Computed values

1. AgBiS2 (P3121): HSE06 calculated band-gap energy 1.49 eV [lab value: AgBiS2 (phase not stated): band gap 0.9 eV (reflectivity)]
2. CsTlO2 (R3m): HSE06 calculated smallest valence-to-conduction band separation at the same k-point 2.25 eV
3. AlHF2 (Ima2): PBE average volume per atom 11.2 Å3/atom
4. AgZnF4 (P21/c): r2SCAN+rVV10 current spin polarization P (maximized over direction) 0.0 %, maximum altermagnetic spin splitting 0.00 eV, avg. altermagnetic splitting ΔE_avg 0.000 eV, energy of the lowest non-altermagnetic order relative to the lowest altermagnetic order -1.2 meV per magnetic atom
5. VO (P63/mmc): r2SCAN+U+rVV10 site magnetic moment (max.) 2.10 μB, net magnetization 0.00 T, min(E_non-FM) − EFM -528 meV per magnetic atom
6. Y2Pt3Zn14 (R-3m): r²SCAN net magnetic moment μ 0.00 Bohr magnetons per atom
7. YCrS3 (Pnma): r²SCAN density ρ 4.13 g/cc, energy relative to competing phases 19 meV/atom, cohesive energy Ec 5.00 eV atom⁻¹
8. Fe6Rh2N (Cmmm): r²SCAN net magnetic moment μ 2.25 Bohr magnetons per atom
9. Co2F3 (R-3c): r2SCAN+U average volume per atom 11.4 Å3/atom
10. KRuF6 (R-3m): r²SCAN elastic shear modulus 10 GPa, Young's modulus 26 GPa
11. CaCO3 (P212121): HSE06 ΔHf -2.34 eV atom⁻¹ [lab value: CaCO3 (limestone (calcite), R-3c): formation enthalpy -1206.9 kJ/mol (298.15 K)]
12. CoHfTiO5 (Cmc21): PBE ΔHf -2.57 eV atom⁻¹